First-principles data

Formula & Symmetry & Functional & Result \\
\hline
trigonal Sr$_6$RhPt$_2$ & P$\bar{3}$1m & r2SCAN & (ρλ)_max (worst transport axis) 38.1 ×10⁻¹⁶ Ω m² \\
Sc2ZrRh3 & Cmmm & r2SCAN & C44 54.6 GPa; C55 54.5 GPa; C66 9.6 GPa \\
Cs2Ce2Se5 & Cmce & r2SCAN + SOC & valence-band spin splitting 0.00 meV; valence-band spin-splitting coefficient α 0.00 eV Å; CB spin splitting 0.00 meV; conduction band spin splitting parameter α$_c$ 0.00 eV Å \\
Mn3CoRu2As3 & Amm2 & r2SCAN & site-projected magnetic moment of Co -0.08 Bohr magnetons; site-projected magnetic moment of Ru 0.15 Bohr magnetons \\
orthorhombic CuMg$_{14}$VO$_{16}$ & Pmmm & r2SCAN+U & site-projected magnetic moment of Cu 0.32 Bohr magnetons; site-projected magnetic moment of V 1.82 Bohr magnetons \\
triclinic Mn$_2$TaSe$_4$ & P$\bar{1}$ & HSE06 & computed minimum direct energy gap 0.66 eV \\
triclinic C$_{10}$H$_{14}$MnN$_4$O$_8$ & P$\bar{1}$ & r2SCAN+rVV10 shifted to the HSE06 gap & computed energy difference ΔE (absorption onset minus band gap) 0.14 eV; direct absorption edge (α = 10 μm⁻¹) 5.92 eV; α at 589 nm (direct transitions only) 0.00 per μm; ideal solar cell efficiency for a 0.5 μm thick absorber with direct absorption only 4.6 % \\
orthorhombic Rh$_5$IrGa$_6$ & Immm & r2SCAN & Rh 4d partial density of states at the Fermi level per eV per Rh atom 0.51; Ir 5d partial density of states at the Fermi level per eV per Ir atom 0.27; Ga 4s partial density of states at the Fermi level per eV per Ga atom 0.056; Ga 4p partial density of states at the Fermi level per eV per Ga atom 0.15 \\
tetragonal La$_3$MgIn$_{12}$ & P4/mmm & r2SCAN & bare intraband plasma frequency ħω_p 4.62 eV; unscreened plasma energy (minimum over polarisation directions) 3.46 eV; lowest-energy plasmon 11.70 eV; localized surface plasmon resonance quality factor −ε$_1$/ε$_2$ at 633 nm 0.94; absorptance averaged over the solar spectrum in the opaque limit 25 %; daylight transmittance of a 10 nm film 18 % \\
monoclinic Sc$_4$N$_2$Se$_3$ & C2/m & r2SCAN & splitting of the top two valence bands 0.00 eV \\
orthorhombic Pr$_2$CuO$_4$ & Cmce & r2SCAN shifted to the HSE06 gap & index of refraction along a at a wavelength of 589 nm 2.31; refractive index n along [010] at λ = 589 nm 2.08; real part of the refractive index for E ∥ c at 589 nm 2.37 \\
orthorhombic Cs$_2$MgSn & Cmcm & r2SCAN & nearest-neighbour Mg–Sn distance 2.78 Å; smallest cesium–cesium separation d$_{min}$ 4.08 Å \\
monoclinic Zn$_2$MnTe$_3$ & Cc & r2SCAN+rVV10 & net spin moment 0.00 Bohr magnetons per atom \\
rhombohedral LuAlO$_3$ & R$\bar{3}$c & r2SCAN & electron effective mass 0.45 m_e \\
trigonal CaGaIO$_6$ & P$\bar{3}$1c & r2SCAN shifted to the HSE06 gap & refractive index in the long-wavelength limit 1.81; clamped-ion dielectric permittivity ε(∞) 3.27; n(589 nm) 1.83; zero-frequency electronic birefringence Δn(0) 0.046; double refraction for 589 nm light 0.049; Abbe number 48 \\
triclinic NiPS$_4$ & P$\bar{1}$ & r2SCAN+rVV10 & net spin moment 0.00 Bohr magnetons per atom \\
orthorhombic Na$_2$CoSe$_2$ & Ibam & r2SCAN shifted to the HSE06 gap & index of refraction along a at a wavelength of 589 nm 2.18; refractive index n along [010] at λ = 589 nm 2.16; real part of the refractive index for E ∥ c at 589 nm 2.38 \\
tetragonal K$_4$SI$_2$ & I4/mmm & r2SCAN+rVV10 & formation energy per atom -1.43 eV atom⁻¹ \\
monoclinic Mn$_2$Pd$_4$Pt$_3$ & C2/m & r2SCAN & nearest-neighbour Mn–Pt distance 2.72 Å; nearest-neighbour Mn–Pd distance 2.73 Å; nearest-neighbour Pd–Pt distance 2.75 Å \\
tetragonal Ti$_3$Mn$_2$Fe & P4/mmm & r2SCAN & average QTAIM charge of Ti 1.14 e; average QTAIM charge of Mn -1.07 e; average QTAIM charge of Fe -1.28 e \\
tetragonal CaRhN & P4/mmm & r2SCAN & Ca 3d partial density of states at the Fermi level per eV per Ca atom 0.16; Rh 4d partial density of states at the Fermi level per eV per Rh atom 0.62; N 2p partial density of states at the Fermi level per eV per N atom 0.29 \\
cubic Mg$_6$GaO$_8$ & Fm$\bar{3}$m & r2SCAN & volume-normalized absorption cross section of a small nanosphere in water (400–700 nm) 5.0 μm²/μm³; volume-normalized absorption cross section of a small nanosphere in water (700–1350 nm) 12 μm²/μm³ \\
tetragonal Ta$_4$NiP & I422 & r2SCAN & spectral position of the reflectivity minimum 570 nm; reflectance at the dip 49 % \\
orthorhombic BaMgAl$_2$Si & Imm2 & r2SCAN & V$_{zz}$(Ba) 6.38 ×10²¹ V/m²; Ba quadrupolar asymmetry parameter η$_Q$ 0.35; magnitude of C$_Q$(Ba) 36.4 MHz; highest Ba NQR frequency 18.6 MHz; V$_{zz}$(Mg) -0.87 ×10²¹ V/m²; Mg quadrupolar asymmetry parameter η$_Q$ 0.06 \\
LiPuO2 & P21/c & r2SCAN & formation energy per atom -2.85 eV atom⁻¹ \\
tetragonal PdIn$_4$Ga & I4$_1$/amd & r2SCAN & nearest-neighbour Pd–In distance 2.79 Å; nearest-neighbour In–Ga distance 2.86 Å \\
orthorhombic Y$_3$Au$_2$In$_9$ & Immm & r2SCAN & bare intraband plasma frequency ħω_p 3.60 eV; unscreened plasma energy (minimum over polarisation directions) 2.70 eV; lowest-energy plasmon 11.88 eV; localized surface plasmon resonance quality factor −ε$_1$/ε$_2$ at 633 nm 0.19; absorptance averaged over the solar spectrum in the opaque limit 36 %; daylight transmittance of a 10 nm film 16 % \\
tetragonal CaYRu$_2$Si$_2$ & P4mm & r2SCAN & (ρλ)_max (worst transport axis) 32.8 ×10⁻¹⁶ Ω m² \\
monoclinic C$_{15}$H$_{11}$ClO$_4$ & P2$_1$ & r2SCAN+rVV10 & nearest-neighbour H–O distance 0.98 Å; nearest-neighbour C–H distance 1.08 Å; nearest-neighbour C–O distance 1.22 Å; smallest carbon–carbon separation d$_{min}$ 1.38 Å; nearest-neighbour C–Cl distance 1.73 Å \\
trigonal ScPaGeO$_6$ & P$\bar{3}$1c & r2SCAN & electron effective mass 32.00 m_e \\
tetragonal YRh$_2$Ga$_2$ & P4/nmm & r2SCAN & (ρλ)_max (worst transport axis) 22.6 ×10⁻¹⁶ Ω m² \\
orthorhombic Sr$_2$SnS$_3$ & Immm & r2SCAN+rVV10 & hydrostatic pressure coefficient of the energy gap -36.4 meV/GPa; computed slope of E$_g$ versus the natural logarithm of volume 2.05 eV; computed dE_g^dir/d ln V 1.50 eV; inverse volume compressibility 56.5 GPa \\